Calculated properties

1. monoclinic Pd5Au7 intermetallic (C2/m), (1 0 0)-oriented surface, 19.3 Å thick film: GGA-PBEsol surface energy σ 1.51 J m-2